Computed values

We ran r2SCAN on the 197Au Mössbauer spectrum of trigonal BaCaAu₂Zn₂ (#164) and found that its quadrupole splitting (Au) is 2.24 mm/s, its field gradient Vzz (Au) is 21.1 ×10²¹ V/m² and its field gradient's asymmetry (Au) is 0.00.
We ran r2SCAN on the 197Au Mössbauer spectrum of tetragonal Mg₅Rh₄Au (#123) and found that its quadrupole splitting (Au) is -1.77 mm/s, its field gradient Vzz (Au) is -16.7 ×10²¹ V/m² and its field gradient's asymmetry (Au) is 0.00.
When the 193Ir Mössbauer spectrum of cubic CoIrAl₂ (#225) is calculated with r2SCAN, the quadrupole splitting (Ir) is 0.10 mm/s, the field gradient Vzz (Ir) is 0.63 ×10²¹ V/m² and the field gradient's asymmetry (Ir) is 0.00.
We ran r2SCAN on the 197Au Mössbauer spectrum of monoclinic La₂AuGa (#11) and found that its quadrupole splitting (Au) is 3.58 mm/s, its field gradient Vzz (Au) is 33.8 ×10²¹ V/m² and its field gradient's asymmetry (Au) is 0.02.
When the 197Au Mössbauer spectrum of LaAuSb2 (P4/nmm) is calculated with r2SCAN+rVV10, the quadrupole splitting (Au) is -0.37 mm/s, the field gradient Vzz (Au) is -3.48 ×10²¹ V/m² and the field gradient's asymmetry (Au) is 0.00.
When the 193Ir Mössbauer spectrum of ZnNi2IrO6 (R3) is calculated with r2SCAN, the quadrupole splitting (Ir) is 1.12 mm/s, the field gradient Vzz (Ir) is 7.26 ×10²¹ V/m² and the field gradient's asymmetry (Ir) is 0.00.
When the 193Ir Mössbauer spectrum of orthorhombic Sc₃IrZn₂ (#65) is calculated with r2SCAN, the quadrupole splitting (Ir) is 1.21 mm/s, the field gradient Vzz (Ir) is 7.16 ×10²¹ V/m² and the field gradient's asymmetry (Ir) is 0.77.
We ran r2SCAN on the 197Au Mössbauer spectrum of monoclinic PdAgAu (#12) and found that its quadrupole splitting (Au) is 0.57 mm/s, its field gradient Vzz (Au) is 5.32 ×10²¹ V/m² and its field gradient's asymmetry (Au) is 0.24.
We ran r2SCAN on the 197Au Mössbauer spectrum of hexagonal BaNi₃Au₂ (#191) and found that its quadrupole splitting (Au) is -3.96 mm/s, its field gradient Vzz (Au) is -37.4 ×10²¹ V/m² and its field gradient's asymmetry (Au) is 0.00.
When the 197Au Mössbauer spectrum of TiAuZn6 (P4/mmm) is calculated with r2SCAN, the quadrupole splitting (Au) is -0.51 mm/s, the field gradient Vzz (Au) is -4.82 ×10²¹ V/m² and the field gradient's asymmetry (Au) is 0.00.
We ran r2SCAN on the 193Ir Mössbauer spectrum of Y5Ir4Ge10 (P4/mbm) and found that its quadrupole splitting (Ir) is -1.56 mm/s, its field gradient Vzz (Ir) is -9.14 ×10²¹ V/m² and its field gradient's asymmetry (Ir) is 0.81.
When the 197Au Mössbauer spectrum of tetragonal NiAuGa₂Te₄ (#82) is calculated with r2SCAN+rVV10, the quadrupole splitting (Au) is 0.10 mm/s, the field gradient Vzz (Au) is 0.93 ×10²¹ V/m² and the field gradient's asymmetry (Au) is 0.52.